Calculated properties

Crystal; Symmetry; System; Method; Remark; Result
monoclinic HfO2; P21/c; S on O's site next to Ti on Hf's site, charge -2, spin 1, on the O site with 3 Hf at a mean 2.08 Å, about C1 symmetry, nucleus: S with 1 Ti at 2.33 Å and 3 Hf at 2.36 to 3.07 Å, part of the defect, 2.33 Å from the atom with the most spin; DFT-HSE06; -; "e²Qq/h of ³³S -7.74 MHz; EFG asymmetry (Vxx − Vyy)/Vzz 0.15; atomic spin population (Voronoi partitioning) 0.027 electrons; s-projected spin magnetization within the atom's PAW sphere -0.003 electrons; p-projected spin magnetization within the atom's PAW sphere -0.013 electrons; Nd↑ − Nd↓ in the atom's PAW sphere 0.011 electrons"
SiC; P6_3mc, #186; substitutional C on the Si site at the C core of the 90° Shockley partial on the basal plane, 4H polytype, Burgers vector 1/3⟨1-100⟩, line along ⟨11-20⟩, glide plane (0001), core structure: glide set, with the single-period reconstruction, one defect per 12.3 Å of line; DFT-r2SCAN; this method missed its lab check in Si; "defect–dislocation binding energy at EF = EV + 0.51 eV, positive for attraction 1.02 eV; defect–dislocation binding energy at EF = EV + 2.07 eV, positive for attraction 1.02 eV"
amorphous SiO2 with 4.1 OH per nm²; -; "band of the symmetric Si-Cl stretch of Cl bonded to Si (mixed with the skeletal bend at Si bonded to C, two Cl and O; one mode per cell) at the reacting site after the step O-H* + Si(nPr)Cl3 → O-Si(nPr)Cl2* + HCl, 1.5 nm² cell"; r2SCAN+rVV10; "one small patch, and a learned potential made the glass; the product may have lower forms; less sure, as it couples to atoms that were held"; portion of the band attributable to the stated motion 56 %
Ru; P6_3/mmc, #194; Co impurity on the (0001) surface, one Co adatom for each 8.1 Å of step, occupying an hcp hollow on the terrace, with the square-microfaceted close-packed A step, on a non-reconstructed (01-19) vicinal face whose terraces average 10.5 Å across and are bounded alternately by A and B steps; DFT-PBEsol; -; magnetic moment on the Co atom 1.6 μB
wurtzite ZnO; -; Mo_{Zn} defect, net magnetization 1 μB (q = +3), 2 μB (q = +2); DFT-r2SCAN; such values missed their lab check; "E(q = +3, Req of q = +2) − E(q = +3, Req of q = +3) 0.85 eV; mean number of phonons emitted (Huang–Rhys factor) on relaxing in charge state +3 from the charge +2 geometry 25; effective phonon energy at charge +3, +3/+2 configuration coordinate 29 meV; effective phonon energy at charge +2, +3/+2 configuration coordinate 30 meV"
intermediate 2 for H3O⁺-promoted hydrolysis of the Ge–O bond of Ge(OH)3–OGe(OH)3, a cluster model of GeO2, in water; -; "6 further explicit waters, etchant at 1 mol/L, associative path; at this point: adduct"; ωB97M-V/SMD//B3LYP-D4; -; "WBI of the Ge–O bond to the leaving group 0.46; IAO charge on the central Ge atom 1.75 e; net atomic charge of the leaving O from IAO population analysis -0.81 e"
amorphous Ga-Zn-O with Ga:Zn = 5:1; -; "H atom (neighbours Ga at 1.68 Å (which has 4 O), Ga at 1.79 Å (4 O); nearest O at 2.43 and 2.60 Å) at an O vacancy holding two H (charge +2; as one H on metal and a hydroxyl; the missing O was bonded to 3 Ga; nearest metals Ga at 1.9 Å, Ga at 2.0 Å, Ga at 2.1 Å, Zn at 3.0 Å and Ga at 3.1 Å)"; DFT-r2SCAN; "such values missed their lab check, which had only other elements; a learned potential made the glass"; "²H quadrupole coupling constant C_Q 0.070 MHz; electric-field-gradient (EFG) asymmetry η 0.35"
Ti2CN; I41/amd; Hf on Ti's site, an ordered alloy; DFT-r2SCAN; not checked against measurements; defect formation energy of dissolved Hf, chemical potentials fixed by bulk Hf and bulk Ti 0.29 eV
one nitrogen atom introduced into the amorphous Ta4N structure; -; single cell, most stable site, neighbours Ta 2.08, 2.09, 2.11, 2.14, 2.15 Å, no ZPE; RPBE on rescaled r2SCAN geometries; "not checked against measurements; a learned potential made the glass"; E_sol (most stable site, per atom, vs. N2 gas) -2.28 eV
m-ZrO2; -; O_{i}-Cl_{O}, charge -2, spin 1/2, on the O site with 3 Zr at a mean 2.09 Å, about C1 symmetry, nucleus: Zr with 7 O at 2.05 to 2.21 Å, 3.38 Å from the atom with the most spin; DFT-HSE06; -; "atomic spin population (Voronoi partitioning) 0.020 electrons; s-projected spin magnetization within the atom's PAW sphere 0.003 electrons; Nd↑ − Nd↓ in the atom's PAW sphere 0.015 electrons"
Mo; Im-3m; cleavage through a sheet of Rh on Mo sites in the (100) plane, 2.52 Rh per nm² or 1 per 4 primitive cells of the plane, neutral cell, cut between atomic planes 1.58 Å apart; DFT-r2SCAN; r2SCAN probably overstates the clean faces' magnetism; "energy per unit area to pull the two half-crystals rigidly apart by 0.25 Å 0.356 J/m^2; energy per unit area to pull the two half-crystals rigidly apart by 0.45 Å 0.989 J/m^2; energy per unit area to pull the two half-crystals rigidly apart by 0.65 Å 1.740 J/m^2; energy per unit area to pull the two half-crystals rigidly apart by 0.9 Å 2.688 J/m^2; energy per unit area to pull the two half-crystals rigidly apart by 1.4 Å 4.272 J/m^2; energy per unit area to pull the two half-crystals rigidly apart by 2.2 Å 5.729 J/m^2"
amorphous oxide with a metal composition of In:Ga:Zn = 3:1:1; -; "Ga atom (bonded to 4 O; 3.53 Å from the defect) at an O vacancy (charge +2; the missing O was bonded to 4 In; nearest metals In at 2.2 Å, In at 2.5 Å, In at 2.6 Å, In at 2.7 Å and In at 3.1 Å)"; DFT-r2SCAN; "such values missed their lab check; a learned potential made the glass; the sign means little, as η is near 1"; "⁷¹Ga quadrupole coupling C_Q (eQV_zz/h) -15.0 MHz; electric-field-gradient (EFG) asymmetry η 0.98"
the gas-phase ligand exchange RhH(CO)4 + In(CH3)3 → Rh(CH3)(CO)4 + InH(CH3)2; -; -; CCSD(T)//ωB97X-D3(BJ); not checked against measurements; 298 K reaction enthalpy 51.0 kJ/mol
Mo(C6H6)2 adsorbate on Mo5Si3(110), Si-terminated; -; -; r2SCAN+rVV10//rev-vdW-DF2; the same calculation in rev-vdW-DF2 missed its lab check; "ΔE_ads (negative for stable adsorption) -1.21 eV; ΔEf (vs. Mo(s), CH4(g), H2(g)) 14.78 eV"
the reaction Rh(EtCp)(chd)* → Rh(cyclo[CH2CHCHCHCHCH])(EtCp)* + H* on Rh(111) precovered with 5.7 NH per nm²; -; 1.57 nm² cell, chd: 1,3-cyclohexadiene; harmonic transition-state theory on rev-vdW-DF2; "this method missed its lab check on clean surfaces' barriers; may be too fast, as any rise to the separated fragments isn't counted"; "log₁₀ of the forward rate constant kf (s⁻¹) at 200 °C 0.8; log₁₀ of the forward rate constant kf (s⁻¹) at 300 °C 3.0; log₁₀ of the forward rate constant kf (s⁻¹) at 400 °C 4.5; decadic logarithm of the reactive sticking coefficient at 300 °C in the absence of blocking by the layer -6.8"
RuAl; Pm-3m; Y on Al's site; DFT-r2SCAN; -; "Bader charge on Y 1.44 e; magnetic moment on the Y atom 0 μB; trace of the relaxation volume tensor 12.5 Å^3; d_min(Y-Ru) 2.70 Å; d_min(Y-Al) 3.01 Å"
amorphous Ga-Zn-O with Ga:Zn = 1:5; -; "O atom (bonded to 1 Ga and 2 Zn; 3.42 Å from the defect) at an O vacancy with one H 2.8 Å away (charge -1; as H on metal; the missing O was bonded to 1 Ga and 2 Zn; the metals nearest to the vacant site are Zn at 1.5 Å, Ga at 1.6 Å, Zn at 1.9 Å, Zn at 3.2 Å and Zn at 3.5 Å)"; DFT-r2SCAN; "such values missed their lab check; a learned potential made the glass; metals trap two of the electrons, and in HSE06 such forms are almost never as stable as charge +1"; "¹⁷O quadrupolar coupling constant C_Q 4.12 MHz; electric-field-gradient (EFG) asymmetry η 0.21"
gas-phase dissociative electron attachment e⁻ + SeH(hmds) → SeH⁻ + hmds; -; hmds: bis(trimethylsilyl)amido; r2SCAN-D4//ωB97X-D3(BJ); not checked against measurements; 0 K thermochemical threshold energy 0.22 eV
adsorbate-free Nb(110); -; reaction AlMe3 → AlMe2* + Me* (dissociative adsorption), A = 1.23 nm² per surface cell; r2SCAN+rVV10; not checked against measurements; "precursor-state adsorption energy before reaction (negative = bound) -2.44 eV; reaction energy relative to the separated reactants -2.81 eV"
WC; P-6m2, #187; WC prototype, [10-11] tensile loading, all other stresses zero; DFT-r2SCAN; -; "strain energy at 13.8% tensile strain 285.2 meV atom⁻¹; strain energy at 15% tensile strain 320.9 meV atom⁻¹"
amorphous Ga-Zn oxide (Ga:Zn = 1:1); -; "Ga atom (neighbours O at 1.85, 1.92 and 1.96 Å; H at 1.54 Å; nearest metal Ga at 2.91 Å; 1.54 Å from the defect) at interstitial H (charge -1; as H on metal; nearest metals Ga at 1.5 Å, Zn at 2.8 Å, Zn at 2.9 Å, Ga at 3.1 Å and Ga at 3.2 Å)"; LAK ΔSCF on r2SCAN geometries; "not checked against measurements; a learned potential made the glass; usually not the lowest form at this charge; without the cell's charged background, about 0.2 eV higher per unit of positive charge"; Ga 2p chemical shift in binding energy, referenced to the average of all Ga sites in the defect-free film -0.45 eV
cubic In2O3; -; H_{i}-Mo_{In}, 6-fold O-coordinated In site, mean distance 2.19 Å, total magnetic moment 1 μB for q = +3 and 2 μB for q = +2; HISS; "the pair isn't bound at some charges; the host also self-traps holes; such barriers missed their lab check, and real ones can be far lower"; Marcus barrier for hole capture in charge state +2 0.23 eV
Sb2Te3; R-3m, #166; tetradymite structure, (0001) shear plane, [2-1-10] shear direction, other stress components relaxed; r2SCAN+rVV10; -; "stored elastic energy under 1.4% shear deformation 0.3 meV atom⁻¹; stored elastic energy under 2.4% shear deformation 1.0 meV atom⁻¹; stored elastic energy under 3% shear deformation 1.5 meV atom⁻¹; stored elastic energy under 3.5% shear deformation 2.0 meV atom⁻¹; stored elastic energy under 4.4% shear deformation 2.9 meV atom⁻¹; stored elastic energy under 5.2% shear deformation 3.9 meV atom⁻¹"
wurtzite GaN; -; Si_{Ga}-Cd_{Ga}, charge +1, spin 1/2, about C1 symmetry, nucleus: Cd with 4 N at 2.13 to 2.27 Å, part of the defect, 2.27 Å from the atom with the most spin; r2SCAN on HSE06 geometries; -; atomic spin population (Voronoi partitioning) 0.036 electrons